Computed values

When tetragonal CrFe4Al3 [P4/mmm, #123] is calculated with r²SCAN, the electrons per atom (filled shells, Cr 3d) is 5.3, the band centre from the Fermi level (filled shells, Cr 3d) is -2.12 eV, the electrons per atom (filled shells, Fe 3d) is 6.9, the band centre from the Fermi level (filled shells, Fe 3d) is -2.51 eV, the electrons per atom (filled shells, Al 3p) is 2.4 and the band centre from the Fermi level (filled shells, Al 3p) is -4.03 eV.

When tetragonal MgTi2Co2Ir2Al [P-4m2, #115] is calculated with r²SCAN, the field gradient Vzz (Mg) is 0.08 ×10²¹ V/m², the field gradient's asymmetry (Mg) is 0.96, the quadrupole coupling size (Mg) is 0.404 MHz, the highest NQR line (Mg) is 0.107 MHz, the field gradient Vzz (Al) is 0.04 ×10²¹ V/m² and the field gradient's asymmetry (Al) is 0.43.

We ran r²SCAN on orthorhombic TaV2B4 [Immm, #71] and found that its quadrupole coupling size (V) is 2.30 MHz and its highest NQR line (V) is 0.485 MHz.

We ran r²SCAN on TiNbPtAl [Pmmm] and found that its formation energy is -0.68 eV per atom.